DFT results

When the neutral H_{i} defect in AlZn8Pt6 (#148) (supercell of 30 atoms) is calculated with HSE06, the density of states within about 0.4 eV of the Fermi level is 0.309 states/eV per atom. We ran MS1 on cubic titanous fluoride and found that its density of states within about 0.4 eV of the Fermi level is 0.543 states/eV per atom, its spin polarisation near the Fermi level is 99.99 % and its largest spin moment on one atom is 0.948 μB. When the Zn_{In} defect (next to 3 Pd, 2 Pt and 6 Ti) in In2PdPtTi2 (#187) (substituted fraction x = 1/12) is calculated with PBEsol, the density of states within about 0.4 eV of the Fermi level is 0.702 states/eV per atom. When Cu3MoTe4 (#215) is calculated with mBEEF, the density of states within about 0.4 eV of the Fermi level is 0.690 states/eV per atom.